Simulation summary

Q: What does PBE+D3 give for the (11$\bar{2}$0) surface of ordered KCl$_{0.6}$Br$_{0.4}$ [#166] (d$_{slab}$ = 9.0 Å) (remark: doubtful: it includes the strain energy of another functional's geometry)?
A: The surface energy is 0.35 J/m².

Task: estimate the PBE result for the neutral In vacancy (site 1 of 3) in ordered In$_{1.5}$Ga$_{0.5}$O$_3$ [#146] (40-atom supercell).
Answer: net spin moment of the cell 3 μB and largest spin moment on one atom 0.421 μB